First-principles data

| Formula | System | Functional | Remark | Base-10 logarithm of the per-site reverse rate constant in s⁻¹ at 300 °C and unit coverages |
|---|---|---|---|---|
| CH<sub>3</sub>OH* dissociation to CH<sub>3</sub>O* + H* on C<sub>2</sub>H<sub>5</sub>/Ru(10-15) with 5.9 C<sub>2</sub>H<sub>5</sub> species/nm² | 1.35 nm² cell | harmonic transition-state theory on RPBE//rev-vdW-DF2 | the layer rearranges into a higher form than its reference, and a lower one may exist; the layer rearranges into a lower form than its reference; the layer has a lower arrangement that the search missed; the search may have missed a lower arrangement of the layer | 5.9 |
| surface reaction SiH<sub>3</sub>Cl_ad → SiH<sub>2</sub>Cl_ad + H_ad on Si-terminated WSi<sub>2</sub>(112) (tetragonal phase) in the presence of 8.0 coadsorbed Cl per nm² | 1.24 nm² cell | harmonic transition-state theory on RPBE//rev-vdW-DF2 | the surface itself rearranges; the layer rearranges into a lower form than its reference; the layer rearranges into a higher form than its reference, and a lower one may exist; the layer has a lower arrangement that the search missed; may include a further rebuilding of the surface | 1.2 |